{"compound": "[Co(C₉H₆NO)(H₂O)₄]⁺(aq)", "system": "octahedral, quartet, ligand bound by 1 phenolic O and 1 ring N; ligand, in any protonation state: 8-hydroxyquinolinate", "method": "ωB97M-V/SMD//B3LYP-D4 with no outer waters", "intrinsic atomic orbital partial charge on cobalt [e]": 1.40, "intrinsic atomic orbital charge on the 8-hydroxyquinolinate ligand [e]": -0.73, "⟨q_IAO⟩ of the H₂O ligands [e]": 0.08, "intrinsic atomic orbital (IAO) charge of the most positive hydrogen [e]": 0.432, "Co spin population": 2.78}